amorphous InGaZnO4 cooled from the melt at 3 K/ps, Zn atom (bonded to 4 O; 2.86 Å from the defect) at an O vacancy holding one H (charge +1; as H on metal; the missing O was bonded to 3 In; nearest metals In at 2.1 Å, In at 2.1 Å, In at 2.2 Å, Zn at 2.9 Å and Ga at 3.4 Å) by r2SCAN (remark: such values missed their lab check; a learned potential made the glass) => ⁶⁷Zn C_Q 21.1 MHz, asymmetry parameter of the nuclear quadrupole interaction 0.55
gas-phase reaction TaCl4(OSiMe3) → TaCl4 + OSiMe3 by ωB97M(2)//PBE0-D3(BJ) (remark: not checked against measurements) => DH_298 (bond dissociation enthalpy) 477.4 kJ mol⁻¹
Ru(0001)-p(2×2)-O (θ = 1/4, hcp sites), Ru atom (in C10H9Ru; bonded to 10 C) of the adsorbed product of the step RuCp2 → C10H9Ru* + H* (RuCp2 dissociates at a C-H bond of a ring), θ = 0.99 nm⁻² by r²SCAN ΔSCF on r²SCAN+rVV10 geometries (remark: not checked against measurements; the product may have lower forms; less sure for a transition metal in a compound) => core-level Ru 3d5/2 binding-energy shift (relative to Ru bonded to 10 C in gaseous RuCp2, after adding the adsorbate-free surface's work function) -0.46 eV, initial-state part of the Ru 3d5/2 shift (relative to Ru bonded to 10 C in gaseous RuCp2, after adding the adsorbate-free surface's work function) 1.63 eV, final-state (screening) part of the Ru 3d5/2 shift (relative to Ru bonded to 10 C in gaseous RuCp2, after adding the adsorbate-free surface's work function) -2.09 eV
RuTi in #221, cobalt diffusion via vacancies, on the Ti sublattice, in a pair with one Ti vacancy by r2SCAN => Bader charge on Co at the saddle point 0.16 e, Co magnetic moment at the saddle point 2.18 μ_B, relaxation volume ΔV_rel at the transition state -3.9 Å³, minimum Co-Ru distance at the transition state 2.67 Å, minimum Co-Ti distance at the transition state 2.94 Å